Computed values

compound & symmetry & system & theory & remark & result & measured \\
\hline
SiO$_2$ & P2$_1$ & (100) face, film 4.4 angstroms in thickness & RPBE & doubtful: it includes the strain energy of another functional's geometry & γ$_{surf}$ 0.58 J/m2 & SiO2 (phase not stated): mean surface energy = 0.307 J/m² (silica) \\
dhcp Co & - & - & LDA & - & density of electronic states g(E) within roughly 0.2 eV on either side of the Fermi level 0.986 states/eV per atom; avg. Fermi velocity v$_F$ 3.036 10⁵ m/s; spin polarization near the Fermi level -56.89 %; largest single-site spin moment (m$_{max}$) 1.589 Bohr magnetons & Co (phase not stated): ordered moment = 1.71 μB (for Co, net of 3d and 4s parts, neutron diffraction) \\